DFT results

Q: What does r2SCAN molecular dynamics give for one impact of a neutral 50 eV Ar atom on Si(111), with one CH3 on each top Si atom (incident along the normal, aimed at a point 0.1 Å from the highest Si atom, on a line that passes 0.96 Å from H 2.3 Å above the top and 0.99 Å from H 2.3 Å above the top, slab at 0 K, depths below the host's highest atom, negative above it) (remark: one trajectory, not a mean)?
A: The slab kinetic energy at 28 fs is 24.11 eV, the slab kinetic energy at 40.7 fs is 30.87 eV, the slab kinetic energy at 73.4 fs is 24.34 eV, the slab kinetic energy at 143.6 fs is 7.92 eV, the slab kinetic energy at 224.1 fs is 10.90 eV and the slab kinetic energy at 304.7 fs is 8.91 eV.